Formula, Symmetry, Functional, Remark, Result
Cu5Au6Sb, P2/m, r2SCAN, -, states at the Fermi level per eV per atom of its element (Cu 3d) 0.10; states at the Fermi level per eV per atom of its element (Au 5d) 0.085; states at the Fermi level per eV per atom of its element (Sb 5s) 0.062; states at the Fermi level per eV per atom of its element (Sb 5p) 0.51
MgFe3Ru3P4, P-6m2, r2SCAN + SOC, -, magnetic anisotropy constant 0.94 MJ/m³; magnetic anisotropy energy 0.28 meV per magnetic atom
NaHgBrF2, P2_1/m, r2SCAN+rVV10, -, theoretical least direct gap with spin-orbit coupling 2.61 eV
CaRhPdAs2, I-4m2, r2SCAN, -, nearest neighbours (Pd–As) 2.49 Å; nearest neighbours (Rh–As) 2.49 Å; nearest neighbours (Ca–As) 3.27 Å
BaZn2Sb2, Pnma, GW (G0W0@HSE06), -, theoretical band gap 0.4 eV
La2Ga2Ge, C2/m, r2SCAN, -, volume 25 Å³/atom
CaSbSe2F, P4/nmm, r2SCAN+rVV10, -, nearest neighbours (Ca–F) 2.37 Å; nearest neighbours (Sb–Se) 2.53 Å
Sc3Zn4Ga2, C2/m, r2SCAN, -, mean Bader charge (Sc) 1.48 e; mean Bader charge (Zn) -0.65 e; mean Bader charge (Ga) -0.93 e
Mg3HgS4, Pmn21, GW (G0W0@r2SCAN), -, theoretical band gap 3.9 eV
Cs2SrFeBr6, C2/m, r2SCAN+U+rVV10, -, net moment 0.0 μB/atom
Ti2Pd2SnGe, Pm, r2SCAN shifted to the HSE06 gap, -, refractive index at long wavelengths 4.51; electronic permittivity 20.4; refractive index at 589 nm 5.81; birefringence at long wavelengths 0.007; birefringence at 589 nm 0.227; onset of direct absorption at 1 per μm 1.44 eV
half-Heusler NdPdBi, -, r2SCAN+rVV10 shifted to the HSE06 gap, 4f levels left out, refractive index at long wavelengths 4.33; electronic permittivity 18.7; refractive index at 589 nm 4.22; onset of direct absorption at 1 per μm 0.79 eV; theoretical onset above band gap 0.45 eV; onset of direct absorption at 10 per μm 1.33 eV